{"formula": "bare β-Ga2O3(010)", "case": "surface Ga atom (bonded to 3 O, and to O of the adsorbate; 0.1 Å below the adsorbate-free surface's top heavy atom) beside the adsorbed product of the step H2O → OH* + H* (H2O dissociates at a bond to H), coverage 0.73 per nm²", "xc": "HSE06 ΔSCF on r2SCAN+rVV10 geometries", "remark": "its lab check passed, but had no case like this; the surface is metastable, as it has a lower form; the product may have lower forms", "EB(Ga 2p3/2) − EB(substrate Ga 2p3/2) [eV]": 0.77}
{"formula": "Na/Ir(100) (single adatom)", "xc": "r2SCAN+rVV10", "dTS(ad–Ir), shortest, lowest-barrier hop [Å]": 2.92, "hTS of the easiest hop (zero at the clean surface's outermost atom) [Å]": 2.57, "Bader charge at the saddle point of the lowest-barrier hop [e]": 0.87, "absolute value of the Hirshfeld-projected spin moment on the adatom, easiest-hop TS [Bohr magnetons]": 0.00}
{"formula": "baddeleyite-type HfO2", "case": "N(O)–Y(Hf) center, charge -1, spin 1/2, on the O site with 4 Hf at a mean 2.20 Å, about C1 symmetry, nucleus: N with 3 Hf at 2.15 to 2.22 Å and 1 Y at 2.45 Å, part of the defect and with the most spin", "xc": "HSE06", "remark": "this charge is never the stable one", "isotropic part of the nitrogen-14 hyperfine tensor [MHz]": 17.3, "¹⁴N anisotropic hyperfine constant b (A∥ = a + 2b) [MHz]": 36.3, "¹⁴N NQCC [MHz]": 6.12, "η_EFG": 0.04, "integrated spin magnetization in the atom's Voronoi volume [electrons]": 0.817, "s-projected spin magnetization within the atom's PAW sphere [electrons]": 0.017}
{"formula": "a regular Si atom (as a self-trapping site) near the interface of HfO2/SiO2 on Si(001)", "case": "2.5 Å into the amorphous SiO2 from interface 4, the lower (001) face of Si against SiO2, at a site bonded to 4 O", "xc": "r²SCAN", "remark": "one site in one model; shallow levels aren't counted", "defect charge stable across the Si bandgap [e]": 0.00}
{"formula": "hydroxylated α-Al2O3(0001), with 15.3 bridging OH per nm²", "case": "Zr atom (bonded to 4 O, and to 3 O of the surface) of intact adsorbed Zr(OMe)4, coverage 0.73 per nm²", "xc": "PBEsol ΔSCF on r2SCAN+rVV10 geometries", "remark": "not checked against measurements; less sure for a transition metal in a compound", "core-level Zr 3d5/2 binding-energy shift (relative to Zr bonded to 4 O in gaseous Zr(OMe)4) [eV]": -1.44}
{"formula": "an isolated pair of neutral Co and Sb atoms", "case": "lowest electronic state found, head-on collision, by centre-of-mass energy", "xc": "scalar-relativistic CCSD(T)", "remark": "not checked against measurements", "distance of closest approach r0 at E = 3 eV [Å]": 1.789, "distance of closest approach r0 at E = 10 eV [Å]": 1.590, "distance of closest approach r0 at E = 30 eV [Å]": 1.368}
{"formula": "Al2SbAs", "sg": "P-4m2", "case": "Ge(Al) defect, ordered phase of the alloy", "xc": "r2SCAN+rVV10", "number of unpaired electrons in the +1 charge state": 0.0, "number of unpaired electrons in the 0 charge state": 1}
{"formula": "NiCl_ad on the NiAl(110) facet terminated by both Al and Ni and already bearing CH3CH(CH2)CH3 at a surface density of 3.2 nm⁻²", "case": "0.94 nm² surface supercell", "xc": "r2SCAN+rVV10//rev-vdW-DF2", "remark": "the same calculation in rev-vdW-DF2 missed its lab check on clean surfaces", "reaction energy of formation from solid nickel, gaseous HCl and gaseous H2 [eV]": -0.64, "ΔE_ads relative to the clean surface (positive = weaker adsorption) [eV]": -0.25}
{"formula": "H-terminated Si(100)-(2×1) (one H per dimer atom)", "case": "etch step Br2(g) → Br (on a further Si and a further Si) + Br (on a further Si), with the surface's Si-Si parted (the first reaction of Br2 near the Si-Si back bond of (*Si)2SiBr2; once the site has reacted with 1 HBr), 1.18 nm² supercell", "xc": "r2SCAN+rVV10", "TS bond distance of the Br–Br bond cleaved in the reaction [Å]": 2.55}
{"formula": "hydroxylated m-ZrO2(-111) surface with terminal OH, bridging OH and H2O coverages of 2.3, 2.3 and 2.3 nm⁻²", "case": "N atom (in C9H24HfN3; bonded to 2 C and Hf, and to Zr of the surface) of the adsorbed product of the step O-H* + Hf(NEtMe)4 → O-Hf(NEtMe)3* + HNEtMe, surface coverage 0.75 nm⁻²", "xc": "r2SCAN ΔSCF on r2SCAN+rVV10 geometries", "remark": "not checked against measurements; the product may have lower forms", "N 1s core-level shift relative to N bonded to 2 C and one Hf in gas-phase Hf(NEtMe)4 [eV]": -0.27, "initial-state contribution to the N 1s core-level shift relative to N bonded to 2 C and Hf in gas-phase Hf(NEtMe)4 [eV]": 0.81, "final-state component of ΔBE(N 1s) vs. N bound to 2 C and Hf in Hf(NEtMe)4(g) [eV]": -1.08}
{"formula": "surface reaction HCOOH(ads) → HCO(ads) + OH(ads) on CH2CHCH2-covered Ru(0001) (2.9 CH2CHCH2 per nm²)", "case": "1.02 nm² surface supercell", "xc": "harmonic transition-state theory on rev-vdW-DF2", "remark": "this method missed its lab check on clean surfaces' barriers; any barrier to entering the layer is left out", "log10 of the reactive sticking probability at 300 °C, assuming no blocking by the layer": -0.1}
{"formula": "pristine Mo(110)", "case": "band of the up-and-down vibration of H bonded to three Mo (mixed with the in-plane vibration of H bonded to three Mo; one mode per cell) at the reacting site after the step aniline → NHPh* + H* (aniline dissociates at a bond to H), 1.1 nm² supercell", "xc": "rev-vdW-DF2", "remark": "not checked against measurements; the product may have lower forms", "absolute IR intensity A per cell (E-field perpendicular to the surface) [km/mol]": 0.5}
{"formula": "wurtzite AlN", "case": "Li(Al)–V(N) center, charge +1, atom: N with 3 Al at 1.81 to 1.84 Å and 1 Li at 1.92 Å, 1.9 Å from the defect", "xc": "r2SCAN ΔSCF", "remark": "such values missed their lab check", "binding-energy shift of the N 1s photoemission peak from its position in the defect-free material [eV]": -0.86, "initial-state component of the nitrogen 1s XPS chemical shift, referenced to the defect-free host [eV]": -0.80, "ΔEB(N 1s) due to final-state effects (vs. the pristine host) [eV]": -0.06}
{"formula": "C-type Y2O3", "case": "Cu(Y) defect, at the Y site with 6 O neighbors (average distance 2.28 Å), spin moment 1 μB in the +1 charge state and 2 μB in the 0 charge state, with the +1 charge state in a metastable structure", "xc": "DD-r2SCAN + one-dimensional multiphonon theory with HSE06 coupling", "remark": "may be a broken-symmetry spin state; the carrier changes its orbital on the way; the host also self-traps holes; from an extrapolated curve; such values missed their lab check badly, and real capture can be far faster", "σp(T = 300 K) for direct multiphonon capture of a hole at a defect of charge 0 [cm²]": 6.3e-15}
{"formula": "one Br atom on free-standing graphene with a six-atom hole (one ring) whose 6 rim atoms each carry one H", "case": "where it lands", "xc": "r2SCAN+rVV10", "absolute height relative to the sheet midplane [Å]": 2.03, "AIM atomic charge q(Br) [e]": -0.64, "Br magnetic moment integrated in the PAW sphere [Bohr magnetons]": 0.00, "smallest separation between the guest bromine and any hydrogen atom of the host sheet [Å]": 2.69, "maximum displacement magnitude u_max among sheet atoms [Å]": 0.04, "net spin magnetisation [Bohr magnetons]": 0.00}
{"formula": "reaction Ru(chd)(CO)3* → Ru(CO)3* + chd* on Al-terminated RuAl(100) precovered with 22.3 Ru per nm²", "case": "1.61 nm² cell, chd: 1,3-cyclohexadiene", "xc": "optB88-vdW//rev-vdW-DF2", "remark": "the same calculation in rev-vdW-DF2 missed its lab check on clean surfaces' barriers; the barrier may be too high, as the path starts above the reactants' lowest state; the program warned about an electronic state; the search may have missed a lower arrangement of the layer", "transition-state energy referenced to the vapour-phase reactant [eV]": -4.77}